Simulation summary

When NiAl (Pm-3m) is measured, the density is 5.9 g/cm³ (B2) and a = 2.887 Å (B2 (CsCl type), stoichiometric).
Task: estimate the DFT (PBEsol) result for B2 nickel monoaluminide (Pm-3m).
Answer: calculated density 6.037 g cm⁻³, average nearest-neighbor distance ⟨d_NN⟩ 2.483 angstrom, lattice parameter a 2.867 angstrom and mean bond length between the Ni site and its 8 nearest neighbours 2.483 angstrom